Calculated properties

RuSi in Pm-3m, Hf on Ru's site, rich limits set by the pure elements or spontaneous vacancies, ignoring other compounds by r2SCAN (remark: not checked against measurements; may not be converged with the cell's size) => dissolution energy of Hf from bulk Hf (Ru-rich) 1.60 eV, dissolution energy of Hf from bulk Hf (Si-rich) 1.33 eV
hydroxylated (-111) face of monoclinic-phase ZrO2 bearing 4.5 bridging OH groups per square nanometer, surface Zr atom (bonded to 6 O, and to As of the adsorbate; 1.6 Å below the adsorbate-free surface's top heavy atom) beside intact adsorbed AsH3, surface concentration Γ = 0.75 nm⁻² by PBEsol ΔSCF on r²SCAN+rVV10 geometries (remark: its lab check passed, but had no case like this; its calibration, in a metal, may not carry over; less sure for a transition metal in a compound) => E_B(Zr 3d5/2) (adsorbate-free surface E_vac = 0, calibrated to one experimental line) 185.54 eV
gaseous TiCp2Me2, name: bis(cyclopentadienyl)dimethyltitanium by binary-encounter-Bethe (BEB) theory on G0W0 levels//ωB97X-D3(BJ) (remark: not checked against measurements) => maximum total electron-impact ionization cross section 35.9 Å², electron impact energy at maximum σ_ion 70 eV
2-atom Au cluster on bare CoSi2(111), ending in a Si-Co-Si trilayer, lowest-energy geometry found, no chemical reaction with the support by r²SCAN+rVV10 (remark: this method missed its lab check) => average adatom–adatom binding energy per atom of the cluster, isolated-adatom reference (positive = attractive) -0.34 eV, detachment energy of one atom to an isolated adatom -0.67 eV, per-atom energy with the bulk metal as zero 0.00 eV, cohesive energy per atom of the adsorbed cluster, including its bonding to the surface, vs. free atoms (positive = bound) 3.82 eV
tetragonal Al3Ru2 in No. 139, freestanding [100]-oriented nanowire, 0.63 nm in diameter,, 7 atoms/cell, cell formula Al4Ru3, 300 K, I ∥ wire axis by PBEsol on rescaled r²SCAN geometries (remark: not checked against measurements; its moments gain little, and may vanish with more k-points) => ballistic quantum conductance at ΔE_F = -0.2 eV 6.75 G₀, ballistic quantum conductance at ΔE_F = -0.1 eV 5.28 G₀, ballistic quantum conductance at ΔE_F = +0.1 eV 2.80 G₀, ballistic quantum conductance at ΔE_F = +0.2 eV 2.98 G₀
anatase TiO2 with 2 Al for Ti and 1 Mo for Ti in 8 formula units, lowest arrangement found, stress-free by LDA (remark: the same calculation in r2SCAN+rVV10 missed its lab check; these methods wrongly put other TiO2 phases below rutile) => E − E_rutile -5.9 meV per formula unit
polar Pca2₁ phase of Hf0.25Zr0.75O2 with 3.12 cat.% Si, no applied stress, one SQS realization with cell contents Zr24Hf7SiO64 by LDA (remark: not checked against measurements) => a lattice parameter 5.213 Å, lattice constant b 4.991 Å, c lattice parameter 5.012 Å
monoclinic HfO2 in P21/c, C on O's site next to W on Hf's site, charge -1, spin 1/2, on the O site with 4 Hf at a mean 2.20 Å, about C1 symmetry, nucleus: C with 1 W at 1.85 Å and 3 Hf at 2.26 to 2.32 Å, part of the defect, 1.85 Å from the atom with the most spin by DD-PBE0 on HSE06 geometries => isotropic ¹³C hyperfine coupling constant -11.8 MHz, b(¹³C) (where A∥ = a + 2b) 3.95 MHz, atomic spin population (Voronoi partitioning) -0.051 electrons
amorphous InZnO_x (In/Zn = 2/1), O atom (bonded to 2 In and 2 Zn at 1.97 to 2.18 Å), no defects, quench #8 by r²SCAN with semicore states (remark: such values missed their lab check; a learned potential made the glass) => ¹⁷O QCC (C_Q) 1.57 MHz
reaction Ni(Me-amd)2* → Ni(CH3NC(CH3)NCH2)(Me-amd)* + H* on Ni/Si-terminated NiSi(111) precovered with 3.9 CH3 per nm², 1.54 nm² cell, Me-amd: N,N'-dimethylacetamidinate by harmonic transition-state theory on RPBE//rev-vdW-DF2 (remark: the layer rearranges into a higher form than its reference, and a lower one may exist; may be too fast, as any rise to the separated fragments isn't counted) => log10 of the forward rate coefficient in s⁻¹ at 200 °C 1.8, log10 of the forward rate coefficient in s⁻¹ at 300 °C 3.7, log10 of the forward rate coefficient in s⁻¹ at 400 °C 5.0, log10(s_r) at 300 °C, with s_r the reactive sticking coefficient without blocking by the layer -19.1
amorphous phase of In-Ga-Zn-O with 2:1:3 cation stoichiometry, O atom (bonded to 1 In and 3 Zn; 3.21 Å from the defect) at an O vacancy holding one H (charge +1; as H on metal; the missing O was bonded to 2 In and 2 Zn; nearest metals Zn at 2.0 Å, In at 2.1 Å, In at 2.4 Å, Zn at 2.5 Å and Zn at 3.5 Å) by r2SCAN (remark: not checked against measurements; a learned potential made the glass; without the cell's charged background, about 0.2 eV higher per unit of positive charge; with the core hole its sign may differ) => initial-state O 1s core-level binding energy shift relative to the O average in the defect-free film -0.21 eV, initial-state oxygen 1s core-electron binding energy minus that of the same atom without the defect 0.20 eV
clean Mo(110), band of the C-H stretch of CH2 bonded to C and two Mo (the higher in wavenumber of 2 such; one mode per cell) at the reacting site after the step Et* → CH2=CH2* + H* (earlier: Et is adsorbed alone), A_cell = 1.1 nm² by rev-vdW-DF2 (remark: such values missed their lab check in r2SCAN+rVV10; the product may have lower forms) => harmonic normal-mode frequency 3001 cm⁻¹
GaSb(110) surface without adsorbates, reaction Zn(C2H5)2(g) → ZnC2H5* + C2H5* (dissociative adsorption; ZnC2H5 goes to the Sb atom and C2H5 to the Ga atom) at two bonded surface atoms (bare Ga and bare Sb), lateral cell area of 1.58 nm² by transition-state theory on ωB97M-V//r²SCAN+rVV10 (remark: r2SCAN+rVV10 missed its lab check on barriers) => log10 of the surface reaction rate constant in s⁻¹, starting from the adsorbed state, at 400 °C 11.0, log10 of the surface reaction rate constant in s⁻¹, starting from the adsorbed state, at 550 °C 11.2, log10 of the surface reaction rate constant in s⁻¹, starting from the adsorbed state, at 700 °C 11.3
an O vacancy with added H near the interface of amorphous HfO2 on monolayer MoS2, 1.1 Å into the amorphous HfO2 from interface 1 by HSE06+D3(BJ) (remark: one site in one model; the passivant doesn't stay bonded at the defect; this method missed its lab check) => Fermi contact coupling of 95Mo at the atom carrying the most spin, charge state +2 -20.1 MHz
antipolar Pbca Hf0.5Zr0.5O2 (100) slab in vacuum (6 cation layers), indexed with a = 10.0 Å, b = 5.2 Å, c = 5.1 Å, alternating Hf/Zr layers, coverage of 1 HCl per 27 Å² surface cell on each side by PBEsol on r²SCAN+rVV10 geometries (remark: not checked against measurements; sensitive to the arrangement of H) => unsigned vacuum potential jump ΔV_vac between opposite faces 0.00 eV
amorphous GaZnO_x (Ga/Zn = 1/1), O atom (bonded to 2 Ga and 2 Zn; 3.34 Å from the defect) at an O vacancy (charge 0; the missing O was bonded to 2 Ga and 1 Zn; nearest metals Zn at 1.5 Å, Ga at 1.6 Å, Ga at 2.5 Å, Zn at 3.0 Å and Ga at 3.3 Å) by LAK on r²SCAN geometries (remark: such values missed their lab check; a learned potential made the glass; the sign means little, as η is near 1) => ¹⁷O QCC (C_Q) 2.47 MHz